r2SCAN+rVV10 gives a surface Ge atom (bonded to H and 2 Ge, and to C of the adsorbate; 0.1 Å above the adsorbate-free surface's top heavy atom) beside reacted GaMe3 (split into C2H6Ga (on Ge) and CH3 (on Ge)) on Ge(100)-(2×1), with one H on each dimer atom (coverage 0.78 per nm²) (remark: other products may be lower) a bond length Ge-H of 1.54 Å, a bond length Ge-Ge of 2.44 Å and a bond length Ge-C (to the adsorbate) of 1.98 Å.